DFT results

(001) B20 nickel monosilicide surface (P2$_{1}$3, No. 198), 6.8-Å-thick slab; DFT-r2SCAN; average DOS within approximately ±0.2 eV of the Fermi level: 0.367 states/eV per atom
MnFeNi (P3m1), (11-20) surface, 3.6 Å film; DFT (LDA) (remark: doubtful); average DOS within approximately ±0.2 eV of the Fermi level: 1.215 states/eV per atom; spin polarisation in the vicinity of the Fermi level: -14.33 %; largest local spin magnetic moment μ$_{spin}$: 3.439 Bohr magnetons